C14H26N2O12Zn (P-1) by r2SCAN+rVV10 -> average electron effective mass 5.60 m0